{"formula": "MgCd2Pd3Zn2", "sg": "Immm", "xc": "PET-MAD-S 1.6 (machine-learned potential)", "transverse speed of sound in a polycrystal [km/s]": 1.979, "elastic Debye temperature [K]": 262.4}
{"formula": "trigonal Mg2Cd4S3Se3", "sg": "P3m1, No. 156", "xc": "r2SCAN-L", "volume [Å³/atom]": 26.2}
{"formula": "rhombohedral Ba3Y4O9", "sg": "R3, No. 146", "xc": "LDA", "remark": "doubtful: it includes the strain energy of another functional's geometry", "energy of formation [eV/atom]": -3.53}
{"formula": "tetragonal LaLuCu2O2Se2", "sg": "P4mm, No. 99", "xc": "HSE06", "energy of formation [eV/atom]": -2.13}
{"formula": "rhombohedral Nb2AlC", "sg": "R3m, No. 160", "case": "in the unit cell of Nb2GaC", "xc": "PBEsol", "lowest optical phonon at the zone centre (negative if imaginary) [cm⁻¹]": 188.4}
{"formula": "HfNi4Cu", "sg": "F-43m", "xc": "MACE-MPA-0 (machine-learned potential)", "energy of formation [eV/atom]": -0.37}
{"formula": "tetragonal ZrTa2Al4", "sg": "I4/mmm, No. 139", "xc": "SevenNet-0 (machine-learned potential)", "lowest optical phonon at the zone centre (negative if imaginary) [cm⁻¹]": 26.82}
{"formula": "tetragonal Mg2PbSiSb4", "sg": "I-4, No. 82", "case": "-1.6% equibiaxial strain in (001)", "xc": "r2SCAN", "remark": "without LO-TO splitting", "top optical phonon [cm-1]": 329}